{"formula": "the reaction Ir(CH2CHCH2)(CO)3* → Ir(CO)3* + CH2CHCH2* on Ir(111)", "xc": "harmonic transition-state theory on r²SCAN+rVV10//rev-vdW-DF2", "remark": "the same calculation in rev-vdW-DF2 missed its lab check on barriers; a bond is so stretched that an adsorbate may be little more than its pieces; a ligand is bound by another atom than usual; it probably has a faster way to split", "log10 of the forward rate constant in s⁻¹ (200 °C)": 6.7, "log10 of the forward rate constant in s⁻¹ (300 °C)": 7.6, "log10 of the forward rate constant in s⁻¹ (400 °C)": 8.3}
{"formula": "reaction W(N(CH3)2)2* → W(CH3NCH2)(N(CH3)2)* + H* on Si-terminated tetragonal WSi2(112)", "xc": "RPBE//rev-vdW-DF2", "remark": "this method puts whole depositions too far uphill", "reaction energy (each species adsorbed separately) [eV]": -0.38}
{"formula": "gaseous SiHFCl2", "case": "name: dichlorofluorosilane", "xc": "ωB97X-D3(BJ)", "zero-point energy [eV]": 0.424, "lowest harmonic wavenumber [cm-1]": 182, "highest harmonic wavenumber [cm-1]": 2351}
{"formula": "regular O atom near the interface of amorphous Al2O3 on bixbyite In2O3(001)", "case": "5.1 Å into the amorphous Al2O3 from interface 2, total charge +1, reaction: O-H → H on another O, sought towards the channel's middle", "xc": "HISS + transition-state theory with a kT/h prefactor", "remark": "one path at one site in one model; the reactants have a lower arrangement; not checked against measurements", "log10 of the zero-point-corrected forward rate per second (at 125 °C)": 8.3, "log10 of the zero-point-corrected forward rate per second (at 400 °C)": 10.4}
{"formula": "tBuOH adsorbed on hydroxylated anatase TiO2(001), with 4.7 terminal OH per nm²", "case": "coverage 0.78 per nm², intact", "xc": "rev-vdW-DF2//r²SCAN+rVV10", "remark": "not checked against measurements; the real surface's reconstruction is left out", "adsorption energy (negative if bound) [eV]": -0.87}
{"formula": "N_O in low-density a-InGaZnO4 (5.24 g/cm³)", "case": "at an O site originally bonded to Zn at 1.99 Å, Zn at 2.00 Å, In at 2.05 Å, In at 2.16 Å", "xc": "r2SCAN meta-GGA", "remark": "a learned potential made the glass; not checked against measurements, and a related check on crystals missed; one site in one model", "reaction energy of filling the O vacancy (negative if favourable) (from ½N2, charge 0 when empty and -1 when filled, Fermi level at the conduction band minimum) [eV]": 0.61, "reaction energy of filling the O vacancy (negative if favourable) (from ½N2, charge +2 when empty and -1 when filled, Fermi level at the conduction band minimum) [eV]": 0.78}
{"formula": "RuAl", "sg": "Pm-3m", "case": "in biaxial tension in (110), equal strains in the plane, free along its normal", "xc": "r2SCAN meta-GGA", "remark": "run without spin, though a magnetic state lies lower at the highest stress; past the first instability in r2SCAN", "shortest Al-Al distance (among the unstrained crystal's neighbours, at the highest stress) [Å]": 3.03, "longest Al-Al distance (among the unstrained crystal's neighbours, at the highest stress) [Å]": 3.31}
{"formula": "AlH2I(ads) on NiAl(110) with Al/Ni termination", "xc": "optB88-vdW//rev-vdW-DF2", "remark": "the same calculation in rev-vdW-DF2 missed its lab check on binding energies", "harmonic free energy of adsorption at 10 Pa (200 °C) [eV]": -0.66, "harmonic free energy of adsorption at 10 Pa (300 °C) [eV]": -0.39, "harmonic free energy of adsorption at 10 Pa (400 °C) [eV]": -0.12}